DFT results

Compound  Space group  Case  Theory  Remark  Result
tetragonal SiGe7  P-42m, no. 111  under -1.5% of biaxial strain in the (001) plane  PBE  -  theoretical gap between filled and empty levels 0.079 eV
monoclinic Ga6AsSb5  Cm, no. 8  -  r2SCAN  -  theoretical gap between filled and empty levels 0.175 eV
ZrSiS  P4/nmm  -  RPBE  -  theoretical gap between filled and empty levels 0.000 eV
trigonal PtSnS4  P-3m1, no. 164  Sb-on-Sn substitution (Sb_Sn), under +2% of biaxial strain in the (0001) plane, 1 in 4  r2SCAN+D3(BJ)-ATM+SOC  -  theoretical gap between filled and empty levels 0.000 eV
monoclinic Mo4S3Se3Te2  Pm, no. 6  neutral Se vacancy (V_Se) (site 2 of 3), 24-atom cell  LDA  -  theoretical gap between filled and empty levels 0.108 eV
tetragonal GaAs  I-4m2, no. 119  neutral F in an interstitial position (F_i), under +1% of biaxial strain in the (001) plane, 32-atom cell  PBE  -  theoretical gap between filled and empty levels 0.000 eV
Ge2Si5C  I-4  Mg substituting for Si (next to 4 Si), 1 in 20  vdW-DF-cx  -  theoretical gap between filled and empty levels 0.000 eV
triclinic GeSi9  P1, no. 1  neutral Si vacancy (V_Si) (site 3 of 9), 30-atom cell  GFN1-xTB (tight binding)  -  theoretical gap between filled and empty levels 0.000 eV
triclinic FeNa4O4  P-1, no. 2  Mg-on-Na substitution (Mg_Na) (site 3 of 4), 12.5% Mg  PBE0  -  theoretical gap between filled and empty levels 2.364 eV; net spin moment of the cell 9 μB; largest spin moment on one atom 3.616 μB
Ge5Si3  P3m1  neutral Ge vacancy (site 1 of 5), 32-atom cell  PBE  -  theoretical gap between filled and empty levels 0.000 eV
rhombohedral Pb2SSe  R-3m, no. 166  neutral native S interstitial (S_i), 28-atom cell  PBE  -  theoretical gap between filled and empty levels 0.187 eV
rhombohedral Ga6InAs2Sb5  R3m, no. 160  -  SCAN  doubtful  theoretical gap between filled and empty levels 0.052 eV
orthorhombic Cd8S7Se  Cmmm, no. 65  -  LDA  -  theoretical gap between filled and empty levels 0.000 eV
rhombohedral AlGa4InSb6  R3, no. 146  -  PBE  -  theoretical gap between filled and empty levels 0.000 eV
trigonal GaIn3Se4  P3m1, no. 156  Pb-on-In substitution (Pb_In) (site 1 of 3), 16.7% Pb  LDA  -  theoretical gap between filled and empty levels 0.000 eV
tetragonal GaSb  I-4m2, no. 119  Te-on-Sb substitution (Te_Sb), under +3% of biaxial strain in the (001) plane, 1 in 16  PBEsol  -  theoretical gap between filled and empty levels 0.000 eV
rhombohedral Al3GaO6  R3, no. 146  Pb-on-Ga substitution (Pb_Ga), 1 in 4  WC  -  theoretical gap between filled and empty levels 0.016 eV
CdZnO2  R3m  F substituting for O (next to 3 Cd and 1 Zn), 1 in 14  WC  -  theoretical gap between filled and empty levels 0.000 eV
tetragonal InAlZnSe4  I-4, no. 82  N-on-Se substitution (N_Se), 1 in 20  B3LYP  -  theoretical gap between filled and empty levels 1.581 eV; net spin moment of the cell 1 μB; largest spin moment on one atom 0.552 μB
monoclinic Sr3P4  Cc, no. 9  S-on-P substitution (S_P) (8-fold site), 1 in 16  PBE  -  theoretical gap between filled and empty levels 0.000 eV
triclinic In3As2Sb  P1, no. 1  Ga-on-In substitution (Ga_In) (site 4 of 6), 1 in 12  revTPSS  -  theoretical gap between filled and empty levels 0.019 eV
LuF3  P-3m1  Ca substituting for Lu, under +1.2% of biaxial strain in the (0001) plane, 1 in 9  PBE  -  theoretical gap between filled and empty levels 0.000 eV
monoclinic Ge4Si  C2/m, no. 12  neutral Ge vacancy (V_Ge) (site 1 of 4), 30-atom cell  r2SCAN0  doubtful: the step to a band edge, which was taken from another method's bands, may not hold here  theoretical gap between filled and empty levels 0.000 eV
rhombohedral NiCdO2  R-3m, no. 166  neutral O vacancy (V_O), 32-atom cell  LDA  doubtful: the moment doesn't fit the electron count, so bands are partly filled on this k-mesh  theoretical gap between filled and empty levels 0.000 eV
trigonal MoWSeTe3  P3m1, no. 156  neutral native Se interstitial (Se_i), 24-atom cell  rev-vdW-DF2  -  theoretical gap between filled and empty levels 0.000 eV
InAlPSb  Pmm2  -  PBE  -  theoretical gap between filled and empty levels 0.165 eV; theoretical widest gap near the Fermi level 0.215 eV
trigonal AlGa2In3P6  P3m1, no. 156  neutral native Ga interstitial (Ga_i), 36-atom cell  PBE+D2  -  theoretical gap between filled and empty levels 0.000 eV
tetragonal SnF2  P41212, no. 92  Ga-on-Sn substitution (Ga_Sn), 1 in 8  HSE06@PBE  -  theoretical gap between filled and empty levels 1.737 eV; net spin moment of the cell 1 μB; largest spin moment on one atom 0.342 μB
SnSi5Ge6  P31m  Sb substituting for Ge (site 3 of 3), 1 in 18  PBEsol  -  theoretical gap between filled and empty levels 0.000 eV
rhombohedral HgLiP  R3m, no. 160  neutral P vacancy (V_P), under +3% of biaxial strain in the (111) plane, 24-atom cell  PBEsol+D3(BJ)  -  theoretical gap between filled and empty levels 0.000 eV
tetragonal Ga7InSb8  P-4m2, no. 115  far pair  vdW-DF  -  theoretical gap between filled and empty levels 0.000 eV
orthorhombic PdHfSi  Pnma, no. 62  -  HSE06  -  theoretical gap between filled and empty levels 0.000 eV